At the r²SCAN level, LuHfNi₂P₂ in P6₃/mmc, #194 shows a magnetization M of 0.00 μ_B/atom.

According to r²SCAN, NaPN₂ in R3̄m, #166 has a magnetization M of 0.00 μ_B/atom.

According to HSEsol, BaIn₂Te₄ in I422, #97 has a magnetization M of 0.00 μ_B/atom.

According to r2SCAN+rVV10, Sr₅Pb₂S₂I₁₀ in P3m1, #156 has a magnetization M of 0.00 μ_B/atom.

According to r2SCAN+U, BiFeO₃ in P6₃/mmc, #194 has a magnetization M of 0.00 μ_B/atom. Experiment gives BiFeO3 (perovskite) a saturation moment per atom of 0.01 μB (in a saturating field, 5 K, weak ferromagnetism of canted antiferromagnet, epitaxial film, SQUID magnetometry).

According to HSEsol, AgAlSi₂P₄ in I4̄, #82 has a magnetization M of 0.00 μ_B/atom.

At the r2SCAN+U level, CoGeO₃ in Fdd2, #43 (remark: the magnetic order is undecided) shows a magnetization M of 0.60 μ_B/atom.

At the r2SCAN+D3 level, zircon-type YVO₄ shows a magnetization M of 0.00 μ_B/atom.

According to r2SCAN+rVV10, Mn₂NiBe in P4mm, #99 (remark: the magnetic order is undecided) has a magnetization M of 0.23 μ_B/atom.

At the r2SCAN+D4 level, SiCl₃ in C2/m, #12 shows a magnetization M of 0.00 μ_B/atom.

At the r2SCAN+rVV10 level, NbVO4 in I41md shows a magnetization M of 0.33 μ_B/atom.

At the r²SCAN level, CsAgPO₄ in Cmme, #67 shows a magnetization M of 0.00 μ_B/atom.

At the r2SCAN+rVV10 level, Cu₂BrCl in P4/nmm, #129 shows a magnetization M of 0.00 μ_B/atom.

At the r²SCAN level, KPd₃As₂ in R3̄m, #166 shows a magnetization M of 0.00 μ_B/atom.

At the GGA-PBE level, Cs₂BeSiS₄ in Fddd, #70 shows a magnetization M of 0.00 μ_B/atom.

According to r2SCAN+rVV10, Cs₂RbCl₃ in Cmmm, #65 has a magnetization M of 0.00 μ_B/atom.